DFT results

[r²SCAN+SOC] Ba3Cu3Si2 (#166), neutral H_i, 32-atom host supercell: DOS within ~0.4 eV of E_F = 0.366 states/eV per atom
[DFT (r2SCAN)] B6Fe2U (#71), C_B (3-fold site), 1 out of 18: DOS within ~0.4 eV of E_F = 0.514 states/eV per atom, spin polarisation near the Fermi level = 33.37 %, total spin magnetic moment of the cell = 6.547 Bohr magnetons, maximum local spin moment = 1.842 Bohr magnetons
[DFT (r2SCAN)] Ru2Ta3W (#123), neutral Ru_Ta (14-fold site), 24-atom host supercell: DOS within ~0.4 eV of E_F = 0.702 states/eV per atom
[DFT (PBEsol)] C6Ta3Ti2V (#2), Sn_Ta (site 2 of 2), 1 out of 6: DOS within ~0.4 eV of E_F = 0.388 states/eV per atom
[DFT (LDA)] Hf7N8Zr (#2), neutral V_Hf (site 4 of 4), 32-atom host supercell: DOS within ~0.4 eV of E_F = 0.247 states/eV per atom
[DFT (PBEsol)] Ni3Cu3Al2 (R3m), Ag substituting for Cu (next to 4 Al, 1 Cu and 3 Ni), 1 in 12: DOS within ~0.4 eV of E_F = 0.542 states/eV per atom
[hybrid DFT (HSE06)] ZrSnTe4 (Imma): DOS within ~0.4 eV of E_F = 0.324 states/eV per atom
[DFT (PBEsol)] CuSn2 (Pnma): DOS within ~0.4 eV of E_F = 0.403 states/eV per atom
[HSE06+D3(BJ)] Pt5Se8Te2 (#156), Sb_Se (site 5 of 8), 1 out of 24: DOS within ~0.4 eV of E_F = 0.210 states/eV per atom
[DFT (PBEsol)] perovskite AlCTi3, Si_C, 1 out of 8: DOS within ~0.4 eV of E_F = 0.716 states/eV per atom
[r²SCAN+SOC] AlMg6Zn (#187), Sn_Al, 1 out of 6: DOS within ~0.4 eV of E_F = 0.353 states/eV per atom
[DFT (PBEsol)] C3NTi3Zr (#160), neutral V_C (site 1 of 3), 32-atom host supercell: DOS within ~0.4 eV of E_F = 0.259 states/eV per atom
[DFT (PBEsol)] Ni3Sb (#223), neutral V_Ni, 32-atom host supercell (remark: doubtful: the average over energy may be far from the value at the Fermi level itself, and can even change the other way): DOS within ~0.4 eV of E_F = 1.141 states/eV per atom
[DFT (r2SCAN)] NbTaW3 (#42): DOS within ~0.4 eV of E_F = 0.585 states/eV per atom, Hill-averaged shear modulus G_H = 96.42 GPa, Hill Young's modulus E_H = 257.8 GPa, ν_H = 0.337, polycrystalline longitudinal sound velocity = 4.868 km s⁻¹, polycrystalline transverse sound velocity = 2.415 km s⁻¹
[r²SCAN+D3(BJ)-ATM] Hf5Te4 (#87), I_Te, 1 out of 12: DOS within ~0.4 eV of E_F = 0.515 states/eV per atom
[DFT (r2SCAN)] IrPd3 (#139), neutral O_i, 32-atom host supercell: DOS within ~0.4 eV of E_F = 1.284 states/eV per atom
[DFT (PBEsol)] Zr2TaNb2Fe (C2/m): DOS within ~0.4 eV of E_F = 0.905 states/eV per atom, mixing energy relative to Zr2Nb3Fe and Zr2Ta3Fe in the R-3m structure = 0.363 meV/atom
[hybrid DFT (HSE06)] Al2C4Ta3Zr3 (#156), Sn_Al (next to 6 Al, 3 Ta and 3 Zr), 1 out of 6: DOS within ~0.4 eV of E_F = 0.259 states/eV per atom
[vdW-DF3-opt1] Mo3NNi2 (#213), S_N, 1 out of 4: DOS within ~0.4 eV of E_F = 0.688 states/eV per atom
[DFT (r2SCAN)] Au3In4Sn2 (#164), neutral V_Sn, 36-atom host supercell: DOS within ~0.4 eV of E_F = 0.360 states/eV per atom
[DFT (PBEsol)] CoCr3 (#71): DOS within ~0.4 eV of E_F = 1.179 states/eV per atom, spin polarisation near the Fermi level = -2.22 %, maximum local spin moment = 0.977 Bohr magnetons
[AM05] LaOPTi (#129), Zr_La, 1 out of 8: DOS within ~0.4 eV of E_F = 0.541 states/eV per atom
[hybrid DFT (HSE06)] SrZnSn2 (P21/m): DOS within ~0.4 eV of E_F = 0.201 states/eV per atom
[optB88-vdW] TiPtSe3Te (P3m1), Sb substituting for Pt, 1 in 4: DOS within ~0.4 eV of E_F = 0.533 states/eV per atom